First-principles data

Crystal, Space group, Method, Result
La6MgAg5, Immm, r2SCAN, La–Ag nearest-neighbor distance 3.18 Å; La–Mg nearest-neighbor distance 3.39 Å
CuMnSn2Se5, Cmc2_1, r2SCAN, Cu–Se nearest-neighbor distance 2.36 Å; Mn–Se nearest-neighbor distance 2.51 Å; Sn–Se nearest-neighbor distance 2.70 Å
TiFeRhPt, I-4m2, r2SCAN, Fe–Rh nearest-neighbor distance 2.69 Å; Ti–Pt nearest-neighbor distance 2.69 Å; Ti–Rh nearest-neighbor distance 2.69 Å
NbPt9Ga2, P4/mmm, r2SCAN, Pt–Ga nearest-neighbor distance 2.71 Å; Nb–Pt nearest-neighbor distance 2.76 Å; nearest-neighbour Pt–Pt distance 2.76 Å
MgTi5Zn6, Immm, r2SCAN, Ti–Zn nearest-neighbor distance 2.72 Å; Mg–Zn nearest-neighbor distance 2.76 Å
Sc8Ga2Bi, C2/m, r2SCAN, Sc–Ga nearest-neighbor distance 2.81 Å; Sc–Bi nearest-neighbor distance 3.12 Å
Ca2(AsO4)Cl, Pbcm, r2SCAN, As–O nearest-neighbor distance 1.68 Å; Ca–O nearest-neighbor distance 2.33 Å; Ca–Cl nearest-neighbor distance 2.81 Å
Sr2Rh12Si7, P-6, r2SCAN, Rh–Si nearest-neighbor distance 2.30 Å; Sr–Si nearest-neighbor distance 3.12 Å
LaMnSiN, P4/nmm, r2SCAN, Si–N nearest-neighbor distance 1.77 Å; Mn–Si nearest-neighbor distance 2.42 Å; La–N nearest-neighbor distance 2.48 Å
Tl3ReClF6, P4/mbm, r2SCAN, Re–F nearest-neighbor distance 1.96 Å; Tl–F nearest-neighbor distance 2.98 Å; Tl–Cl nearest-neighbor distance 3.09 Å
BiMnPtO6, P4_2nm, r2SCAN, Mn–O nearest-neighbor distance 1.94 Å; Pt–O nearest-neighbor distance 2.01 Å; Bi–O nearest-neighbor distance 2.14 Å
Sr2Cu4Ge3Si, P-4m2, r2SCAN, Cu–Ge nearest-neighbor distance 2.46 Å; Cu–Si nearest-neighbor distance 2.46 Å; Sr–Ge nearest-neighbor distance 3.23 Å